Computed values

1. Sc3NiAu2 [P4/mmm]: HSE06 electronic density of states near the Fermi level (within about 0.2 eV) 0.506 states/eV per atom
2. AlOSc3 [Cmmm]: WC electronic density of states near the Fermi level (within about 0.2 eV) 0.544 states/eV per atom
3. NbNiPt [C2/c], +4.5% biaxial strain in the (001) plane, other dimensions held: r²SCAN+SOC electronic density of states near the Fermi level (within about 0.2 eV) 0.739 states/eV per atom
4. L12 Pt3Ti [Pm-3m]: BEEF-vdW (remark: doubtful) electronic density of states near the Fermi level (within about 0.2 eV) 0.500 states/eV per atom
5. Cu4NiRu [P4/mmm]: HSE06 electronic density of states near the Fermi level (within about 0.2 eV) 0.432 states/eV per atom, VRH shear modulus G 57.86 GPa, Young's modulus (Voigt–Reuss–Hill average) 156.1 GPa, elastic constant C11 260.6 GPa, elastic constant C12 138.9 GPa, elastic constant C13 138.2 GPa
6. Ga3NiSr [I4mm]: OFR2 electronic density of states near the Fermi level (within about 0.2 eV) 0.480 states/eV per atom
7. Ca3Li2Sr [P4mm]: PBEsol electronic density of states near the Fermi level (within about 0.2 eV) 1.037 states/eV per atom, VRH shear modulus G 8.76 GPa, Young's modulus (Voigt–Reuss–Hill average) 22.24 GPa, elastic constant C11 26.91 GPa, elastic constant C12 7.33 GPa, elastic constant C13 13.82 GPa
8. Ir4SrY [F-43m]: HSE06 electronic density of states near the Fermi level (within about 0.2 eV) 0.694 states/eV per atom, VRH shear modulus G 65.94 GPa, Young's modulus (Voigt–Reuss–Hill average) 177.3 GPa, elastic constant C11 253.3 GPa, elastic constant C12 158.0 GPa, elastic constant C44 82.02 GPa